Compound; Theory; Remark; Result
cubic ZnSe (110) covered by tetragonal Cs2HgO2 (110); r²SCAN+rVV10 with HSE06 band edges; -; "valence offset (film less substrate) -0.93 eV; conduction offset (film less substrate) 0.14 eV"
rhombohedral CuRhO2 (01-12) covered by trigonal BaZnO2 (01-12); r²SCAN+rVV10 with HSE06 band edges; -; "valence offset (film less substrate) -0.58 eV; conduction offset (film less substrate) 1.11 eV"
hexagonal MoS2 (0001) covered by trigonal Ge2Sb2Te5 (0001); r²SCAN+rVV10 with HSE06 band edges; -; "valence offset (film less substrate) 0.94 eV; conduction offset (film less substrate) -0.17 eV"
orthorhombic Sb2S3 (100) covered by fluorite CaF2 (110); r²SCAN+rVV10 with HSE06 band edges; -; "valence offset (film less substrate) -3.60 eV; conduction offset (film less substrate) 4.11 eV"
Cmcm CaPtO3(110) on Fm-3m Cs2PtCl6(110); r²SCAN+rVV10 with HSE06 band edges; -; "valence offset (film less substrate) 1.45 eV; conduction offset (film less substrate) 1.41 eV"
orthorhombic GeAsSe (001) covered by tetragonal Ba2OTe (001); r²SCAN+rVV10 with HSE06 band edges; -; "valence offset (film less substrate) 1.09 eV; conduction offset (film less substrate) 1.23 eV"
tetragonal AlGaAs2 (100) [zincblende (110)] covered by cubic GaP (110); r²SCAN+rVV10; not checked against measurements; "valence offset (film less substrate) -0.25 eV; conduction offset (film less substrate) 0.15 eV"
cubic HfO2 (111) covered by cubic SrF2 (111); r²SCAN+rVV10 with HSE06 band edges; -; "valence offset (film less substrate) -2.59 eV; conduction offset (film less substrate) 1.05 eV"
cubic Ca3SnO (110) covered by tetragonal InGaP2 (100) [zincblende (110)]; r²SCAN+rVV10 with HSE06 band edges; -; "valence offset (film less substrate) -1.54 eV; conduction offset (film less substrate) 0.00 eV"
R-3m LaCuO2(01-12) on I4/mmm Sr2TiO4(001); r²SCAN+rVV10 with HSE06 band edges; -; "valence offset (film less substrate) 0.64 eV; conduction offset (film less substrate) 0.93 eV"
cubic GaSb (110) covered by tetragonal AgInSe2 (110); r²SCAN+rVV10 with dielectric-dependent hybrid r²SCAN band edges; not checked against measurements; "valence offset (film less substrate) -1.10 eV; conduction offset (film less substrate) -0.63 eV"
tetragonal CuInS2 (110) covered by cubic AlP (110); DFT-HSE06; -; valence offset (film less substrate) -0.39 eV
tetragonal ZnSiAs2 (110) covered by tetragonal ZnGeAs2 (110); DFT-HSE06; not checked against measurements; "valence offset (film less substrate) 0.23 eV; conduction offset (film less substrate) -0.41 eV"
fluorite CaF2 (110) covered by cubic ZnS (110); r²SCAN+rVV10 with HSE06 band edges; -; "valence offset (film less substrate) 3.96 eV; conduction offset (film less substrate) -2.13 eV"
hexagonal Li3As (0001) covered by rhombohedral InGaZnO4 (11-20); r²SCAN+rVV10 with HSE06 band edges; -; "valence offset (film less substrate) -2.47 eV; conduction offset (film less substrate) -0.56 eV"
tetragonal CuGaSe2 (110) covered by cubic CuBr (110); r²SCAN+rVV10 with dielectric-dependent hybrid r²SCAN band edges; not checked against measurements; "valence offset (film less substrate) -0.60 eV; conduction offset (film less substrate) 0.76 eV"